DFT results

| Compound | Space group | measured | Theory | Theoretical energy band gap [eV] |
|---|---|---|---|---|
| KTl3Zn2F8 | P-3m1 | - | HSE | 5.20 |
| Sc8OSe4S3 | R-3m, #166 | - | HSE | 0.00 |
| Na3NbSe4 | P-43m, #215 | - | HSE | 3.23 |
| ZnMn4S8 | F-43m, #216 | - | r²SCAN | 0.00 |
| Mg6Sb5 | R-3c | - | HSE | 0.00 |
| TlNiCo3O8 | C2/m | - | HSE | 1.26 |
| LaGaSi | I41md | - | r²SCAN | 0.00 |
| YbGa2Se4 | Cccm, #66 | - | HSE | 1.73 |
| K3Na3HgF8 | R-3m | - | r²SCAN | 3.80 |
| Zr2GaSb3 | P-4m2, #115 | - | r²SCAN | 0.00 |
| LiCo2F6 | P42nm, #102 | - | HSE | 1.89 |
| Ca2Sn | Pnma, #62 | band gap = 0.9 eV (PbCl2 type) | GW (G0W0@r2SCAN) | 0.59 |